At the HSE06 with spin-orbit coupling level, Li7BiS2 (space group C2/m) shows an excess of the least direct gap over the band gap by HSE06 with spin-orbit coupling of 0.12 eV and a narrowing of HSE06's band gap by spin-orbit coupling of 0.16 eV. At the HSE06 with spin-orbit coupling level, orthorhombic BiAuO2 (space group Cmcm) shows an excess of the least direct gap over the band gap by HSE06 with spin-orbit coupling of 0.03 eV and a narrowing of HSE06's band gap by spin-orbit coupling of 0.22 eV. At the HSE06 with spin-orbit coupling level, cubic Ag3TaTe4 (space group P-43m) shows an excess of the least direct gap over the band gap by HSE06 with spin-orbit coupling of 0.50 eV and a narrowing of HSE06's band gap by spin-orbit coupling of 0.15 eV. According to HSE06 with spin-orbit coupling, orthorhombic BeSc2Te4 (space group Pnma) has an excess of the least direct gap over the band gap by HSE06 with spin-orbit coupling of 0.00 eV and a narrowing of HSE06's band gap by spin-orbit coupling of 0.32 eV. According to HSE06 with spin-orbit coupling, tetragonal HgBe4S5 (space group I-4) has an excess of the least direct gap over the band gap by HSE06 with spin-orbit coupling of 0.00 eV and a narrowing of HSE06's band gap by spin-orbit coupling of 0.02 eV. At the HSE06 with spin-orbit coupling level, tetragonal Cd3ZnTe4 (space group I-42m) shows an excess of the least direct gap over the band gap by HSE06 with spin-orbit coupling of 0.00 eV and a narrowing of HSE06's band gap by spin-orbit coupling of 0.30 eV. According to HSE06 with spin-orbit coupling, orthorhombic Na2AgSb (space group Cmcm) has an excess of the least direct gap over the band gap by HSE06 with spin-orbit coupling of 0.11 eV and a narrowing of HSE06's band gap by spin-orbit coupling of 0.06 eV. According to HSE06 with spin-orbit coupling, cubic NaBiTe2 (space group Fd-3m) has an excess of the least direct gap over the band gap by HSE06 with spin-orbit coupling of 0.29 eV and a narrowing of HSE06's band gap by spin-orbit coupling of 0.84 eV. At the HSE06 with spin-orbit coupling level, orthorhombic CuVS3 (space group Pnma) shows an excess of the least direct gap over the band gap by HSE06 with spin-orbit coupling of 0.08 eV and a narrowing of HSE06's band gap by spin-orbit coupling of 0.00 eV. At the HSE06 with spin-orbit coupling level, orthorhombic Sr3Pd2O5 (space group Immm) shows an excess of the least direct gap over the band gap by HSE06 with spin-orbit coupling of 0.09 eV and a narrowing of HSE06's band gap by spin-orbit coupling of -0.01 eV. At the HSE06 with spin-orbit coupling level, Ruddlesden–Popper Cs2SnI2Cl2 shows an excess of the least direct gap over the band gap by HSE06 with spin-orbit coupling of 0.00 eV and a narrowing of HSE06's band gap by spin-orbit coupling of 0.18 eV. According to HSE06 with spin-orbit coupling, orthorhombic CsSnCl3 (space group Pnma) has an excess of the least direct gap over the band gap by HSE06 with spin-orbit coupling of 0.00 eV and a narrowing of HSE06's band gap by spin-orbit coupling of 0.32 eV. At the HSE06 with spin-orbit coupling level, orthorhombic RbPb2BiSe4 (space group Pmm2) shows an excess of the least direct gap over the band gap by HSE06 with spin-orbit coupling of 0.30 eV and a narrowing of HSE06's band gap by spin-orbit coupling of 0.39 eV. According to HSE06 with spin-orbit coupling, rhombohedral ScAlO3 (space group R3c) has an excess of the least direct gap over the band gap by HSE06 with spin-orbit coupling of 0.15 eV and a narrowing of HSE06's band gap by spin-orbit coupling of 0.00 eV. At the HSE06 with spin-orbit coupling level, hexagonal SrCd2As2 (space group P63/mmc) shows an excess of the least direct gap over the band gap by HSE06 with spin-orbit coupling of 0.00 eV and a narrowing of HSE06's band gap by spin-orbit coupling of 0.02 eV. At the HSE06 with spin-orbit coupling level, BeSiAs2 (space group Pna21) shows an excess of the least direct gap over the band gap by HSE06 with spin-orbit coupling of 0.24 eV and a narrowing of HSE06's band gap by spin-orbit coupling of 0.11 eV. At the HSE06 with spin-orbit coupling level, monoclinic PdPtS4 (space group P21/c) shows an excess of the least direct gap over the band gap by HSE06 with spin-orbit coupling of 0.76 eV and a narrowing of HSE06's band gap by spin-orbit coupling of 0.03 eV. According to HSE06 with spin-orbit coupling, InSe (space group P-3m1) has an excess of the least direct gap over the band gap by HSE06 with spin-orbit coupling of 0.00 eV and a narrowing of HSE06's band gap by spin-orbit coupling of 0.03 eV. At the HSE06 with spin-orbit coupling level, tetragonal Cu2Se (space group P43212) shows an excess of the least direct gap over the band gap by HSE06 with spin-orbit coupling of 0.27 eV and a narrowing of HSE06's band gap by spin-orbit coupling of 0.03 eV. According to HSE06 with spin-orbit coupling, AgTaS3 (space group Cmcm) has an excess of the least direct gap over the band gap by HSE06 with spin-orbit coupling of 0.42 eV and a narrowing of HSE06's band gap by spin-orbit coupling of -0.02 eV. At the HSE06 with spin-orbit coupling level, cubic SrPd3O4 (space group Pm-3n) shows an excess of the least direct gap over the band gap by HSE06 with spin-orbit coupling of 0.00 eV and a narrowing of HSE06's band gap by spin-orbit coupling of 0.08 eV. At the HSE06 with spin-orbit coupling level, AgCu3I4 (space group P-43m) shows an excess of the least direct gap over the band gap by HSE06 with spin-orbit coupling of 0.00 eV and a narrowing of HSE06's band gap by spin-orbit coupling of 0.23 eV. According to HSE06 with spin-orbit coupling, La4Bi2MgO4 (space group I4/mmm) has an excess of the least direct gap over the band gap by HSE06 with spin-orbit coupling of 0.03 eV and a narrowing of HSE06's band gap by spin-orbit coupling of 0.54 eV. According to HSE06 with spin-orbit coupling, tetragonal Be4Si3C5 (space group I-4m2) has an excess of the least direct gap over the band gap by HSE06 with spin-orbit coupling of 0.30 eV and a narrowing of HSE06's band gap by spin-orbit coupling of 0.00 eV. At the HSE06 with spin-orbit coupling level, KBiTe2 (space group Fd-3m) shows an excess of the least direct gap over the band gap by HSE06 with spin-orbit coupling of 0.20 eV and a narrowing of HSE06's band gap by spin-orbit coupling of 0.88 eV. At the HSE06 with spin-orbit coupling level, 2H-MoTe2 (space group P63/mmc) shows an excess of the least direct gap over the band gap by HSE06 with spin-orbit coupling of 0.12 eV and a narrowing of HSE06's band gap by spin-orbit coupling of 0.04 eV. According to HSE06 with spin-orbit coupling, trigonal Cu2Ge3Te2I4 (space group P-3m1) has an excess of the least direct gap over the band gap by HSE06 with spin-orbit coupling of 0.00 eV and a narrowing of HSE06's band gap by spin-orbit coupling of 0.20 eV. At the HSE06 with spin-orbit coupling level, tetragonal BeHgSi2As4 (space group I-4) shows an excess of the least direct gap over the band gap by HSE06 with spin-orbit coupling of 0.17 eV and a narrowing of HSE06's band gap by spin-orbit coupling of 0.13 eV. According to HSE06 with spin-orbit coupling, trigonal B3Se2S (space group P-3m1) has an excess of the least direct gap over the band gap by HSE06 with spin-orbit coupling of 1.00 eV and a narrowing of HSE06's band gap by spin-orbit coupling of 0.03 eV. At the HSE06 with spin-orbit coupling level, orthorhombic Cu2HgTeI2 (space group Cmc21) shows an excess of the least direct gap over the band gap by HSE06 with spin-orbit coupling of 0.00 eV and a narrowing of HSE06's band gap by spin-orbit coupling of 0.27 eV. According to HSE06 with spin-orbit coupling, monoclinic Bi4MgS7 (space group Cm) has an excess of the least direct gap over the band gap by HSE06 with spin-orbit coupling of 0.00 eV and a narrowing of HSE06's band gap by spin-orbit coupling of 0.85 eV. According to HSE06 with spin-orbit coupling, orthorhombic CaBi2O5 (space group Pbca) has an excess of the least direct gap over the band gap by HSE06 with spin-orbit coupling of 0.00 eV and a narrowing of HSE06's band gap by spin-orbit coupling of -0.02 eV.